Calculated properties

ferroelectric orthorhombic zirconium(IV) oxide (010) surface, slab thickness = 5.1 Å by rigid-ion Morse (force field) → surface energy 2.71 J/m2; vs experiment: ZrO2 (monoclinic, P21/c): mean surface energy = 3.4 J/m² (surface enthalpy, anhydrous surface, averaged over facets, calorimetry on nanoparticles)
rutile vanadium(IV) oxide (100) surface (space group P4₂/mnm), slab thickness = 11.4 Å by LDA (remark: doubtful: it includes the strain energy of another functional's geometry) → surface energy 0.97 J/m2